At the DFT-r2SCAN level, an In atom (bonded to 6 O; 2.44 Å from the defect) at an O vacancy (charge +2; the missing O was bonded to 4 In; nearest metals In at 2.3 Å, In at 2.4 Å, In at 2.4 Å, Zn at 2.8 Å and In at 3.3 Å) in amorphous mixed oxide of indium, gallium and zinc in the atomic proportions 1:1:2 (remark: not checked against measurements; a learned potential made the glass; includes a lasting rearrangement of the glass; without the cell's charged background, about 0.2 eV higher per unit of positive charge; with the core hole its sign may differ) shows an initial-state In 1s core-level binding energy shift relative to the In average in the defect-free film of 0.19 eV and an initial-state In 1s core-level shift (CLS) from the same atom's binding energy in the pristine structure of -0.11 eV.